{"compound": "RbScZnBrCl5", "space_group": "P1", "method": "SevenNet-l3i5+D3(BJ) (machine-learned potential)", "isotropic shear modulus μ (Hill approximation) [GPa]": 6.59, "E_VRH [GPa]": 17.74, "Γ-point frequency of the computational cell's topmost phonon branch [cm⁻¹]": 304.6, "alloy formation enthalpy from the P312 parent compounds RbScZnBr6 and RbScZnCl6 [meV per atom]": -0.868, "Hill-averaged Poisson ratio": 0.345, "speed of sound (longitudinal, polycrystalline) [km s⁻¹]": 3.117}
{"compound": "intermetallic NbW2Pt3", "space_group": "P4/mmm", "method": "PET-OMat-S (machine-learned potential)", "isotropic shear modulus μ (Hill approximation) [GPa]": 129.4, "E_VRH [GPa]": 331.9, "elastic constant C11 [GPa]": 494.6, "elastic constant C12 [GPa]": 95.16, "elastic constant C13 [GPa]": 170.3, "elastic constant C33 [GPa]": 423.4}
{"compound": "chalcopyrite CuGaSe2", "space_group": "I-42d", "method": "PBEsol", "isotropic shear modulus μ (Hill approximation) [GPa]": 30.76, "E_VRH [GPa]": 80.58, "elastic constant C11 [GPa]": 96.45, "elastic constant C12 [GPa]": 57.97, "elastic constant C13 [GPa]": 57.92, "elastic constant C33 [GPa]": 95.69}
{"compound": "YSc3C2Te2", "space_group": "P3m1", "method": "SevenNet-0 (machine-learned potential)", "isotropic shear modulus μ (Hill approximation) [GPa]": 49.50, "E_VRH [GPa]": 125.5, "elastic constant C11 [GPa]": 145.0, "elastic constant C12 [GPa]": 61.22, "elastic constant C13 [GPa]": 58.01, "elastic constant C33 [GPa]": 168.6}
{"compound": "LiMgRhH6 (lithium magnesium rhodium hydride)", "space_group": "F-43m", "method": "MACE-MPA-0 (machine-learned potential)", "isotropic shear modulus μ (Hill approximation) [GPa]": 40.22, "E_VRH [GPa]": 97.23, "elastic constant C11 [GPa]": 103.8, "elastic constant C12 [GPa]": 31.51, "elastic constant C44 [GPa]": 43.20, "Hill-averaged Poisson ratio": 0.209}
{"compound": "ordered Na0.5Li1.5SrO2", "space_group": "Cm", "method": "r2SCAN", "isotropic shear modulus μ (Hill approximation) [GPa]": 43.33, "E_VRH [GPa]": 109.3, "Γ-point frequency of the computational cell's topmost phonon branch [cm⁻¹]": 563.2, "alloy formation enthalpy from the P-3m1 parent compounds Na2SrO2 and Li2SrO2 [meV per atom]": 22.71, "Hill-averaged Poisson ratio": 0.261, "speed of sound (longitudinal, polycrystalline) [km s⁻¹]": 6.065}
{"compound": "Cd2Mg4S3Se3", "space_group": "P3m1", "method": "PET-MAD-S 1.6 (machine-learned potential)", "isotropic shear modulus μ (Hill approximation) [GPa]": 18.14, "E_VRH [GPa]": 48.83, "elastic constant C11 [GPa]": 78.47, "elastic constant C12 [GPa]": 44.10, "elastic constant C13 [GPa]": 35.63, "elastic constant C33 [GPa]": 88.09}
{"compound": "Al4GaN3O3", "space_group": "Pmm2", "method": "PBEsol", "isotropic shear modulus μ (Hill approximation) [GPa]": 60.94, "E_VRH [GPa]": 156.9, "Γ-point frequency of the computational cell's topmost phonon branch [cm⁻¹]": 996.5, "alloy formation enthalpy from the Pmm2 parent compounds Al5N3O3 and Ga5N3O3 [meV per atom]": -37.87, "Hill-averaged Poisson ratio": 0.288, "speed of sound (longitudinal, polycrystalline) [km s⁻¹]": 7.652}
{"compound": "AcAg2BSe3S", "space_group": "P1", "method": "PBEsol", "isotropic shear modulus μ (Hill approximation) [GPa]": 24.41, "E_VRH [GPa]": 65.40, "Γ-point frequency of the computational cell's topmost phonon branch [cm⁻¹]": 643.1, "alloy formation enthalpy from the I222 parent compounds AcAg2BS4 and AcAg2BSe4 [meV per atom]": 3.657, "Hill-averaged Poisson ratio": 0.340, "speed of sound (longitudinal, polycrystalline) [km s⁻¹]": 3.786}
{"compound": "intermetallic Ir4Mg3In5", "space_group": "P-43m", "method": "PET-OMat-S (machine-learned potential)", "isotropic shear modulus μ (Hill approximation) [GPa]": 22.16, "E_VRH [GPa]": 61.53, "elastic constant C11 [GPa]": 126.4, "elastic constant C12 [GPa]": 74.84, "elastic constant C44 [GPa]": 20.02, "Hill-averaged Poisson ratio": 0.389}
{"compound": "intermetallic Cr6MnCoSn4", "space_group": "I4mm", "method": "PET-OMat-S (machine-learned potential)", "isotropic shear modulus μ (Hill approximation) [GPa]": 42.11, "E_VRH [GPa]": 97.16, "Γ-point frequency of the computational cell's topmost phonon branch [cm⁻¹]": 266.7, "alloy formation enthalpy from the P4mm parent compounds Cr3MnSn2 and Cr3CoSn2 [meV per atom]": -2.120, "Hill-averaged Poisson ratio": 0.154, "speed of sound (longitudinal, polycrystalline) [km s⁻¹]": 3.503}
{"compound": "SrMg2As2 (strontium magnesium arsenide)", "space_group": "C2/m", "method": "PBEsol", "isotropic shear modulus μ (Hill approximation) [GPa]": 37.34, "E_VRH [GPa]": 90.04, "Γ-point frequency of the computational cell's topmost phonon branch [cm⁻¹]": 312.8, "Hill-averaged Poisson ratio": 0.206, "speed of sound (longitudinal, polycrystalline) [km s⁻¹]": 5.110, "aggregate shear-wave velocity V_S [km s⁻¹]": 3.111}
{"compound": "ZnGa6SiN8", "space_group": "P-42m", "method": "PET-MAD-S 1.6 (machine-learned potential)", "isotropic shear modulus μ (Hill approximation) [GPa]": 111.1, "E_VRH [GPa]": 279.0, "elastic constant C11 [GPa]": 279.9, "elastic constant C12 [GPa]": 146.0, "elastic constant C13 [GPa]": 146.9, "elastic constant C33 [GPa]": 271.5}
{"compound": "Tl2SeI4", "space_group": "I4/mmm", "method": "PET-OMAD-S (machine-learned potential)", "isotropic shear modulus μ (Hill approximation) [GPa]": 6.15, "E_VRH [GPa]": 15.99, "elastic constant C11 [GPa]": 27.85, "elastic constant C12 [GPa]": 6.62, "elastic constant C13 [GPa]": 8.64, "elastic constant C33 [GPa]": 18.02}
{"compound": "MgAl2GeN4", "space_group": "I-42m", "method": "PBEsol", "isotropic shear modulus μ (Hill approximation) [GPa]": 98.64, "E_VRH [GPa]": 250.1, "elastic constant C11 [GPa]": 262.6, "elastic constant C12 [GPa]": 129.5, "elastic constant C13 [GPa]": 149.9}
{"compound": "TlGa4AlSb6 (thallium gallium aluminum antimonide)", "space_group": "P3m1", "method": "PBEsol", "isotropic shear modulus μ (Hill approximation) [GPa]": 25.17, "E_VRH [GPa]": 64.38, "elastic constant C11 [GPa]": 84.85, "elastic constant C12 [GPa]": 32.16, "elastic constant C13 [GPa]": 27.54, "elastic constant C33 [GPa]": 92.31}